DFT results

V2MoB6 (space group P6/mmm), Mn substituting for V, 1 in 6 by DFT-PBEsol => substitution energy 1.6 eV
Na2TlSbI6 (space group R3), Ag substituting for Na (site 1 of 2), 1 in 8 by DFT-r2SCAN => substitution energy 2.5 eV
Ag, Nb_Ag, sublattice concentration 1/27 by DFT-PBEsol (remark: doubtful) => substitution energy 2.0 eV
Zr2Co6B (space group No. 225), Ni_Co, sublattice concentration 1/24 by DFT-PBEsol => substitution energy -0.3 eV
PbS (space group No. 194), In_Pb, sublattice concentration 1/18 by DFT-HSE06 (remark: doubtful: it includes the strain energy of another functional's geometry) => substitution energy 0.5 eV
GdCoSi3 (space group I4mm), Ni substituting for Si (5-fold site), 1 in 15 by SevenNet-0 (machine-learned potential) => substitution energy 0.0 eV
tetragonal SrTiO3, Ce_Ti, sublattice concentration 1/8 by DFT-r2SCAN => substitution energy 1.7 eV
Ta3Nb5As3P5 (space group No. 1), Ge_P (next to 6 Nb), sublattice concentration 1/10 by DFT-HSE06 (remark: doubtful: it includes the strain energy of another functional's geometry) => substitution energy 1.9 eV